* La2NiCuSi4 (space group Amm2), neutral Si-on-Ni antisite, 32-atom cell, from the pure elements: DFT-PBEsol ΔEf 1.40 eV
* monoclinic TaZr7C4N4 (space group Pm), neutral V_N center (site 3 of 4), 32-atom cell, from the pure elements: DFT-PBEsol ΔEf 2.49 eV
* rhombohedral CoMn3V2Si2 (space group R3m), neutral vanadium-on-Co antisite defect, 32-atom cell, from the pure elements: DFT-PBEsol ΔEf 0.83 eV
* trigonal Al3Cu2PtZr3 (space group P31m), neutral V_Zr center, 27-atom cell, from the pure elements: DFT-HSE06 (remark: doubtful: it includes the strain energy of another functional's geometry) ΔEf 4.05 eV
* hexagonal AlAgY (space group P-6m2), neutral Y_Ag center, 36-atom cell, from the pure elements: PET-MAD-S 1.6 (machine-learned potential) ΔEf 1.46 eV
* rhombohedral ordered PdGa0.25Al0.75 (space group R3), neutral Pd_Ga center, 32-atom cell, from the pure elements: DFT-PBEsol ΔEf 1.32 eV
* Mg2Hf2Ti (space group I4/mmm), neutral H interstitial, 25-atom cell, from the pure elements: DFT-PBEsol ΔEf -0.74 eV
* tetragonal Ni5AuTe8 (space group I-4m2), neutral V_Ni center (6-fold site), 28-atom cell, from the pure elements: PET-OMat-S (machine-learned potential) ΔEf 1.20 eV
* hexagonal AuLaSi (space group P63/mmc), neutral V_Si center, 24-atom cell, from the pure elements: DFT-HSE06 (remark: doubtful: it includes the strain energy of another functional's geometry) ΔEf 2.12 eV
* tetragonal CoRuY2Si2 (space group P-4m2), neutral H_i center, 24-atom cell, from the pure elements: PET-OMat-S (machine-learned potential) ΔEf -0.70 eV
* beta-TeI, neutral I_Te center (3-fold site), 24-atom cell, I-rich: PBEsol+D3 (remark: doubtful: it includes the strain energy of another functional's geometry) ΔEf -0.04 eV
* trigonal ordered Ga0.875Al0.125Te0.5Se0.5 (space group P3m1), neutral V_Ga center (site 6 of 7), 48-atom cell, from the pure elements: MACE-MPA-0+D3(BJ) (machine-learned potential) (remark: doubtful: a label or description may not fit the structure that was computed) ΔEf 1.62 eV